Computed values

alpha-ThSi2-type strontium disilicide; r2SCAN; volumetric mass density: 3.51 g/cm^3; energy relative to competing phases: 12 meV/atom; crystal binding energy relative to isolated atoms: 4.12 eV per atom; DOS(EF): 0.28 per eV per atom; vs experimental value: density 3.51 g/cm³ (α-ThSi2 type, high-pressure high-temperature synthesised form, X-ray diffraction)
NiSb2 in Pnnm; r2SCAN; volumetric mass density: 7.92 g/cm^3; energy relative to competing phases: -22 meV/atom; crystal binding energy relative to isolated atoms: 3.44 eV per atom; DOS(EF): 0.42 per eV per atom; vs experimental value: density 7.984 g/cm³ (marcasite, 298 K)
Cu4ZnGe2S7 in Cc; r2SCAN; volumetric mass density: 4.44 g/cm^3; energy relative to competing phases: 10 meV/atom; crystal binding energy relative to isolated atoms: 3.74 eV per atom
LaY₂Ir intermetallic in #62; r2SCAN; volumetric mass density: 7.35 g/cm^3; energy relative to competing phases: 13 meV/atom; crystal binding energy relative to isolated atoms: 5.40 eV per atom; DOS(EF): 0.81 per eV per atom
barium vanadium oxide Ba₃VO₅ in #140; r2SCAN+U; volumetric mass density: 5.74 g/cm^3; energy relative to competing phases: -7 meV/atom
chalcopyrite zinc germanium phosphide in #122; r2SCAN; volumetric mass density: 4.17 g/cm^3; energy relative to competing phases: -40 meV/atom; crystal binding energy relative to isolated atoms: 3.32 eV per atom; vs experimental value: density 4.17 g/cm³ (chalcopyrite)
strontium manganese oxide Sr₂Mn₂O₅ in #55; r2SCAN+U+rVV10; volumetric mass density: 5.41 g/cm^3; energy relative to competing phases: -19 meV/atom
TlZn₁₅Si₁₆As₁₆P₁₆ in #5; r2SCANh; volumetric mass density: 4.26 g/cm^3; energy relative to competing phases: 35 meV/atom
lithium ditungstate (Li₂W₂O₇) in #2; r2SCAN+rVV10; volumetric mass density: 6.14 g/cm^3; energy relative to competing phases: 0 meV/atom; crystal binding energy relative to isolated atoms: 6.04 eV per atom
Mn3Co4Ga in I4/mmm; r2SCAN; volumetric mass density: 8.54 g/cm^3; energy relative to competing phases: 44 meV/atom; crystal binding energy relative to isolated atoms: 4.08 eV per atom; DOS(EF): 0.62 per eV per atom
inverse trirutile WCr₂O₆; r2SCAN; volumetric mass density: 6.85 g/cm^3; energy relative to competing phases: -14 meV/atom; crystal binding energy relative to isolated atoms: 5.95 eV per atom; vs experimental value: density 6680 kg/m³
AuIn3 in P42/n; r2SCAN; volumetric mass density: 9.58 g/cm^3; energy relative to competing phases: 85 meV/atom; crystal binding energy relative to isolated atoms: 2.80 eV per atom; DOS(EF): 0.38 per eV per atom
ScMg₃Au₂ intermetallic in #26; r2SCAN; volumetric mass density: 7.16 g/cm^3; energy relative to competing phases: 8 meV/atom; crystal binding energy relative to isolated atoms: 3.25 eV per atom; DOS(EF): 0.51 per eV per atom
Zr₃Ir₂In₃ intermetallic in #189; r2SCAN; volumetric mass density: 10.33 g/cm^3; energy relative to competing phases: -50 meV/atom; crystal binding energy relative to isolated atoms: 5.54 eV per atom; DOS(EF): 0.31 per eV per atom
cadmium beryllium telluride CdBe₂Te₃ in #36; r2SCAN+rVV10; volumetric mass density: 5.49 g/cm^3; crystal binding energy relative to isolated atoms: 3.22 eV per atom
ZrTiMo intermetallic in #74; r2SCAN; volumetric mass density: 7.04 g/cm^3; energy relative to competing phases: 22 meV/atom; crystal binding energy relative to isolated atoms: 5.40 eV per atom; DOS(EF): 1.14 per eV per atom
Ba2NpNbO6 in C2/m; r2SCAN; volumetric mass density: 7.39 g/cm^3; energy relative to competing phases: 37 meV/atom; crystal binding energy relative to isolated atoms: 6.43 eV per atom; DOS(EF): 0.07 per eV per atom
scandium iodide Sc₂I₃ in #12; vdW-DF3-opt2; volumetric mass density: 4.67 g/cm^3; energy relative to competing phases: 11 meV/atom
MgSr₂TeO₆ in #87; r2SCAN+U+rVV10; volumetric mass density: 5.71 g/cm^3
SrHgCd₂ intermetallic in #63; r2SCAN; volumetric mass density: 8.04 g/cm^3; energy relative to competing phases: 7 meV/atom; crystal binding energy relative to isolated atoms: 1.48 eV per atom; DOS(EF): 0.45 per eV per atom
olivine-type Mg₂GeSe₄; r2SCAN+rVV10; volumetric mass density: 4.39 g/cm^3; energy relative to competing phases: -24 meV/atom; crystal binding energy relative to isolated atoms: 3.63 eV per atom
TaNbO4 in C2/m; r2SCAN; volumetric mass density: 6.90 g/cm^3; energy relative to competing phases: 58 meV/atom; crystal binding energy relative to isolated atoms: 7.11 eV per atom
vanadium indium gallium carbide V₄InGaC₂ in #187; r2SCAN; volumetric mass density: 6.84 g/cm^3; energy relative to competing phases: 6 meV/atom; crystal binding energy relative to isolated atoms: 5.40 eV per atom; DOS(EF): 0.61 per eV per atom
dysprosium sulfide Dy₅S₄ in #166; r2SCAN; volumetric mass density: 7.71 g/cm^3; DOS(EF): 0.51 per eV per atom
zinc tin bismuth antimonide ZnSnBiSb in #160; r2SCAN+rVV10; volumetric mass density: 6.58 g/cm^3; energy relative to competing phases: 84 meV/atom; crystal binding energy relative to isolated atoms: 2.58 eV per atom; DOS(EF): 0.15 per eV per atom
hafnium zirconium oxide HfZr₇O₁₆ in #1; r2SCAN; volumetric mass density: 6.54 g/cm^3; energy relative to competing phases: 17 meV/atom; crystal binding energy relative to isolated atoms: 7.55 eV per atom
half-Heusler yttrium platinum antimonide; r2SCAN+rVV10; volumetric mass density: 9.55 g/cm^3; energy relative to competing phases: -163 meV/atom; crystal binding energy relative to isolated atoms: 5.76 eV per atom
strontium copper oxide SrCu₂O₃ in #65; r2SCAN; volumetric mass density: 5.51 g/cm^3; energy relative to competing phases: 8 meV/atom; crystal binding energy relative to isolated atoms: 4.56 eV per atom
Ti3Zn2Ga in Cmmm; r2SCAN; volumetric mass density: 6.16 g/cm^3; energy relative to competing phases: 12 meV/atom; crystal binding energy relative to isolated atoms: 3.67 eV per atom; DOS(EF): 0.43 per eV per atom
Be35MoO36 in P3m1; r2SCAN0; volumetric mass density: 3.27 g/cm^3; energy relative to competing phases: 92 meV/atom
RhCo₈Ge₈Te₇ in #1; r2SCAN; volumetric mass density: 8.12 g/cm^3; energy relative to competing phases: 169 meV/atom; crystal binding energy relative to isolated atoms: 3.77 eV per atom
Li₅Sn₂Bi intermetallic in #164; r2SCAN+rVV10; volumetric mass density: 4.79 g/cm^3; energy relative to competing phases: 72 meV/atom; crystal binding energy relative to isolated atoms: 2.61 eV per atom; DOS(EF): 0.11 per eV per atom